First-principles data

When the asymmetric 52.2° Σ75 CSL boundary (3 -4 0)/(2 -11 10) decorated with carbon in RuAl (structure type CsCl) (lowest-energy decoration found, 3.0 solute atoms per nm²) is calculated with DFT-PBEsol (remark: not checked against measurements; the solute changed the boundary's structure), the segregation energy from its most stable site in bulk RuAl (negative if bound) (mean per solute atom) is -1.33 eV.